{"formula": "Al5PdY3", "sg": "P-62m, No. 189", "xc": "PET-MAD-S 1.6 (machine-learned potential)", "mean atomic volume [Å^3/atom]": 20.6}
{"formula": "YCsS2", "sg": "R-3m, No. 166", "xc": "GGA-PBEsol", "frequency of the lowest Γ-point optical mode (negative values denote imaginary frequencies) [cm^-1]": 63.39, "relative permittivity εr (electronic contribution, averaged over directions)": 5.226, "orientationally averaged refractive index in the long-wavelength limit": 2.286, "optical birefringence (extraordinary minus ordinary)": -0.151}